First-principles data

formula  symmetry  case  expt.  theory  remark  result
monoclinic InGaO3  -  F_{O} defect (site 3 of 3), 16.7% F  undoped InGaO3 (β-Ga2O3 type, C2/m): band gap 3.3 eV (approximate)  PBE+D3(BJ)  -  theoretical largest spacing between adjacent energy levels near the Fermi level 0.856 eV; theoretical HOMO-LUMO energy gap ΔE_HL 0.000 eV
bcc Fe  -  (001)-oriented surface, 12.5 Å film  Fe (Im-3m): mean surface energy 1.95 J/m²  MEAM (force field)  -  surface energy σ 2.51 J/m²
YSc4N5  C2/m  neutral v_{Sc} defect (site 1 of 2), 30-atom cell  -  rSCAN  doubtful: the moment doesn't fit the electron count, so bands are partly filled on this k-mesh  theoretical largest spacing between adjacent energy levels near the Fermi level 0.821 eV; theoretical HOMO-LUMO energy gap ΔE_HL 0.000 eV
ordered W0.75Mo0.25Ge0.25Si1.75  I4mm  neutral v_{Si} defect (next to 1 Ge, 4 Si and 5 W), 24-atom cell  -  PBE  -  mean outward displacement of first-shell atoms from the defect site -0.032 Å; largest host-atom relaxation distance 0.170 Å
Hf2SnSiO8  I-4m2  neutral Hf vacancy (8-fold site), 24-atom cell  -  PBE0@PBE  doubtful  theoretical largest spacing between adjacent energy levels near the Fermi level 3.781 eV
CdMnS2  Pmn2_1  (100)-oriented surface, 4.1 Å film  bulk Mn0.5Cd0.5S (alloy): optical gap 2.24 eV (powder, direct-gap plot, (αhν)^2, diffuse reflectance Tauc plot)  PBE  -  theoretical band-gap energy 1.03 eV
Cs2FI  P4/mbm  -  -  SevenNet-l3i5 (machine-learned potential)  -  average volume per atom 45.0 Å3/atom
Ti2AgCu  P4mm  (110)-oriented surface, 6.7 Å film  -  PBEsol  -  work function Φ 4.36 eV
B3 AlP  -  (110)-oriented surface, 9.7 Å film  -  PBEsol  -  electron affinity 4.81 eV
ferroelectric LiNbO3  R3c  (11-20)-oriented surface, 7.7 Å film  LiNbO3 (R3c): electron affinity 1.5 eV  PBE  -  electron affinity 4.21 eV
Si7C  P-43m  -  -  Tersoff (force field)  -  ΔE_mix vs. Fd-3m C and Fd-3m Si -33.45 meV per atom
corundum-type Ti2O3  R-3c  (10-11)-oriented surface, 4.2 Å film  -  BLYP  -  ionisation energy 3.16 eV